| compound | case | method | remark | result |
|---|---|---|---|---|
| amorphous fluorinated silicon oxide (SiOF) with 7 at.% fluorine (simulation cell Si36F8O68) | one Kr atom | r²SCAN on r²SCAN+rVV10 geometries | not checked against measurements; the glass is a bond-switching model | median over 5 cells of the minimum solution energy (relative to the free gas, negative if bound) -0.06 eV |
| OSG (SiCOH) with one methyl group per Si atom (modeled as Si22C22O33H66) | one H2 molecule | r²SCAN+rVV10 | not checked against measurements; the glass is a bond-switching model | median over 5 cells of the minimum solution energy (relative to the free gas, negative if bound) -0.11 eV; median of the minimum-energy-site solution energies of 5 cells (ZPVE included, free gas as reference, negative means bound) -0.04 eV |
| hydrogenated amorphous carbon (a-C:H) with 36% H (modelled as C96H54) | one N2 molecule | rev-vdW-DF2 on r²SCAN+rVV10 geometries | not checked against measurements; the glass is a bond-switching model; for the intact gas, which may also react with the glass | median over 5 cells of the minimum solution energy (relative to the free gas, negative if bound) -0.29 eV |
| silicon oxycarbide (amorphous, 9 at% C, 0 at% H, model formula Si42C10O64) | one Kr atom | r²SCAN on r²SCAN+rVV10 geometries | not checked against measurements; the glass is a bond-switching model | median over 5 cells of the minimum solution energy (relative to the free gas, negative if bound) -0.09 eV |
| organosilicate glass (SiCOH) with CH3/Si = 2/3 (Si27C18O45H54 model) | one HF molecule | rev-vdW-DF2 on r²SCAN+rVV10 geometries | not checked against measurements; the glass is a bond-switching model | median over 5 cells of the minimum solution energy (relative to the free gas, negative if bound) -0.52 eV |
| a-SiO2 with OH:Si = 1:6 (Si36O75H6 cell) | one He atom | PBE0-D3(BJ) on r²SCAN+rVV10 geometries | not checked against measurements; the glass is a bond-switching model | median over 5 cells of the minimum solution energy (relative to the free gas, negative if bound) -0.05 eV |
| amorphous Si36N22C28H54 (SiCN:H, [H] = 39 at.%) | one CH4 molecule | PBE0-D3(BJ) on r²SCAN+rVV10 geometries | not checked against measurements; the glass is a bond-switching model | median over 5 cells of the minimum solution energy (relative to the free gas, negative if bound) -0.30 eV |
| Ga2O3 in non-crystalline form | one H2 molecule | r²SCAN+rVV10 | not checked against measurements; a learned potential made the glass; for the intact gas, which may also react with the glass; in some cells a lower site may be missing | median over 5 cells of the minimum solution energy (relative to the free gas, negative if bound) 0.06 eV; median of the minimum-energy-site solution energies of 5 cells (ZPVE included, free gas as reference, negative means bound) 0.19 eV |
| HfAl2O5 in non-crystalline form | one He atom | PBE0-D3(BJ) on r²SCAN+rVV10 geometries | not checked against measurements; a learned potential made the glass | median over 5 cells of the minimum solution energy (relative to the free gas, negative if bound) 0.27 eV |
| amorphous SiOₓ with x = 1.75 (modelled as Si40O70) | one H2O molecule | rev-vdW-DF2 on r²SCAN+rVV10 geometries | not checked against measurements; the glass is a bond-switching model | median over 5 cells of the minimum solution energy (relative to the free gas, negative if bound) -0.51 eV |
| organosilica glass (SiCOH) with Si:CH3 = 3:1 (model composition Si30C10O55H30) | one HCl molecule | r²SCAN+rVV10 | not checked against measurements; the glass is a bond-switching model | median over 5 cells of the minimum solution energy (relative to the free gas, negative if bound) -0.45 eV; median of the minimum-energy-site solution energies of 5 cells (ZPVE included, free gas as reference, negative means bound) -0.40 eV |
| SiO2 (amorphous, ordinary density, from bond switching) | one Ar atom | PBE0-D3(BJ) on r²SCAN+rVV10 geometries | not checked against measurements; the glass is a bond-switching model | median over 5 cells of the minimum solution energy (relative to the free gas, negative if bound) -0.23 eV |
| amorphous Si46N32C26H28 (SiCN:H, [H] = 21 at.%) | one triplet O2 molecule | r²SCAN+rVV10 | not checked against measurements; the glass is a bond-switching model; the search can miss sites where the gas takes an electron or reacts; for the intact gas, which may also react with the glass; in some cells the gas is partly an ion, which semilocal DFT favours, or some of the gas's spin passes to the glass, or another electronic state may be lower | median over 5 cells of the minimum solution energy (relative to the free gas, negative if bound) -0.29 eV; median of the minimum-energy-site solution energies of 5 cells (ZPVE included, free gas as reference, negative means bound) -0.27 eV |
| Si32P4O74 supercell representing PSG with Si/P = 8 | one HF molecule | PBE0-D3(BJ) on r²SCAN+rVV10 geometries | not checked against measurements; the glass is a bond-switching model | median over 5 cells of the minimum solution energy (relative to the free gas, negative if bound) -0.66 eV |
| InGaZnO4 in non-crystalline form | one He atom | rev-vdW-DF2 on r²SCAN+rVV10 geometries | not checked against measurements; a learned potential made the glass | median over 5 cells of the minimum solution energy (relative to the free gas, negative if bound) 0.26 eV |
| amorphous ZrO2 | one N2 molecule | r²SCAN+rVV10 | not checked against measurements; a learned potential made the glass; for the intact gas, which may also react with the glass | median over 5 cells of the minimum solution energy (relative to the free gas, negative if bound) 1.07 eV; median of the minimum-energy-site solution energies of 5 cells (ZPVE included, free gas as reference, negative means bound) 1.15 eV |
| amorphous Si40C44H60 (SiC:H, [H] = 42 at.%) | one Ar atom | r²SCAN on r²SCAN+rVV10 geometries | not checked against measurements; the glass is a bond-switching model | median over 5 cells of the minimum solution energy (relative to the free gas, negative if bound) 0.29 eV |
| Al2O3 in non-crystalline form | one He atom | rev-vdW-DF2 on r²SCAN+rVV10 geometries | not checked against measurements; a learned potential made the glass | median over 5 cells of the minimum solution energy (relative to the free gas, negative if bound) 0.16 eV |
| hydrogenated amorphous silicon nitride (a-SiN:H, 20 at.% H, Si44N62H26 supercell) | one triplet O2 molecule | rev-vdW-DF2 on r²SCAN+rVV10 geometries | not checked against measurements; the glass is a bond-switching model; the search can miss sites where the gas takes an electron or reacts | median over 5 cells of the minimum solution energy (relative to the free gas, negative if bound) 0.02 eV |
| Si4O5N2 in non-crystalline form | one Ne atom | PBE0-D3(BJ) on r²SCAN+rVV10 geometries | not checked against measurements; a learned potential made the glass | median over 5 cells of the minimum solution energy (relative to the free gas, negative if bound) -0.07 eV |
| organosilicate glass (SiCOH) with 25% of its bridges as Si-CH2-Si (Si32C16O48H32 model) | one CO2 molecule | r²SCAN+rVV10 | not checked against measurements; the glass is a bond-switching model | median over 5 cells of the minimum solution energy (relative to the free gas, negative if bound) -0.44 eV; median of the minimum-energy-site solution energies of 5 cells (ZPVE included, free gas as reference, negative means bound) -0.42 eV |
| Nb2O5 in non-crystalline form | one Ar atom | PBE0-D3(BJ) on r²SCAN+rVV10 geometries | not checked against measurements; a learned potential made the glass | median over 5 cells of the minimum solution energy (relative to the free gas, negative if bound) 0.13 eV |
| borophosphosilicate glass (BPSG) with 3 B and 2 P atoms per 14 Si atoms (Si28B6P4O75 cell) | one NO molecule | r²SCAN+rVV10 | not checked against measurements; the glass is a bond-switching model; the search can miss sites where the gas takes an electron or reacts | median over 5 cells of the minimum solution energy (relative to the free gas, negative if bound) -0.36 eV; median of the minimum-energy-site solution energies of 5 cells (ZPVE included, free gas as reference, negative means bound) -0.34 eV |
| Ta2O5 in non-crystalline form | one He atom | PBE0-D3(BJ) on r²SCAN+rVV10 geometries | not checked against measurements; a learned potential made the glass | median over 5 cells of the minimum solution energy (relative to the free gas, negative if bound) -0.01 eV |